r2SCAN+rVV10 run on amorphous 46HfO2–39.1SiO2–14.9Al2O3 (mol%) (remark: a learned potential made the glass; this method failed its lab check; its conductivities tend to be low) finished: 600 K thermal conductivity by the Allen-Feldman (AF) method = 0.879 W/m·K
a learned potential run on amorphous Si0.86Ta0.09Sc0.05O1.469N0.367 finished: volumetric mass density = 2.978 g cm⁻³, total atomic number density = 71.285 atoms/nm³, ⟨CN_cation⟩ = 4.143
r2SCAN+rVV10 run on amorphous 48.8ZnO–34.9ZrO2–16.3In2O3 (mol%) (remark: a learned potential made the glass) finished: average BEC of In = 3.31 e, average BEC of O = -2.32 e, average BEC of Zn = 2.15 e, average BEC of Zr = 4.98 e
r2SCAN+rVV10 run on amorphous Si36Ge14S50 (remark: a learned potential made the glass) finished: vibrational specific heat (harmonic, T = 100 K) = 0.299 kJ/(kg K), vibrational specific heat (harmonic, T = 150 K) = 0.409 kJ/(kg K), vibrational specific heat (harmonic, T = 200 K) = 0.487 kJ/(kg K), vibrational specific heat (harmonic, T = 250 K) = 0.540 kJ/(kg K), vibrational specific heat (harmonic, T = 300 K) = 0.576 kJ/(kg K), vibrational specific heat (harmonic, T = 400 K) = 0.618 kJ/(kg K)